DFT results

| Formula | Symmetry | Functional | Formation energy per atom [eV atom⁻¹] |
|---|---|---|---|
| C16H19NO2S | P-1 | r²SCAN+rVV10 | -0.2 |
| Sc6Ga2C | P4/mmm | r²SCAN | -0.6 |
| C13H12N2O2 | Cc | r²SCAN+rVV10 | -0.1 |
| Nb2PtSe2S4 | C2/m | r²SCAN+rVV10 | -0.9 |
| K2PbTe3O12 | R-3m | r²SCAN | -1.3 |
| Fe4CoSiB2 | I4/mcm | r²SCAN | -0.2 |
| TlSrMoF6 | P-31c | r²SCAN+U | -3.0 |
| C5H4CuN3O | Pnma | r²SCAN+rVV10 | -0.1 |
| FeCo4Al3 | P4/mmm | r²SCAN | -0.4 |
| Ba5ZnIn2 | Pbam | r²SCAN | -0.3 |
| LaFeF6 | Fm-3m | r²SCAN+U | -3.5 |
| NbW4Si10 | I4/mmm | r²SCAN | -0.3 |
| Ba2NiGa7 | P-4m2 | r²SCAN | -0.4 |
| W3RuIr2 | P4/mmm | r²SCAN | -0.2 |
| K3Ce3PuSe8 | R-3m | r²SCAN+rVV10 | -1.9 |
| Ca2CeHfAs4 | P2/m | r²SCAN | -1.4 |
| C15 NaPt2 | - | r²SCAN | -0.4 |
| MgAl2B6 | P6/mmm | r²SCAN | -0.1 |
| K2HgF5 | C2/c | r²SCAN | -2.2 |
| TiNiPdAu | I-4m2 | r²SCAN | -0.5 |
| gold | R-3m | r²SCAN | 0.0 |
| Sc2MgGa | Fm-3m | r²SCAN | -0.4 |
| LaYBr6 | C2/m | r²SCAN+rVV10 | -2.1 |
| FeNiCu | P4/nmm | r²SCAN | 0.0 |
| Sr3AcMn2O8 | Amm2 | r²SCAN+U | -2.9 |
| K3Lu(PO4)2 | P21/m | r²SCAN | -2.8 |
| BaSrPuO6 | P312 | r²SCAN | -2.6 |
| Ce2AmN3 | Immm | r²SCAN | -1.6 |
| TbCu4Ag | F-43m | r²SCAN | -0.2 |
| Rb3Ce2MnS6 | C2/m | r²SCAN+rVV10 | -1.8 |
| Aurivillius-phase barium bismuth tantalate | I4/mmm | r²SCAN | -2.6 |
| C2H6ClN3OS | P2_1/c | r²SCAN+rVV10 | -0.4 |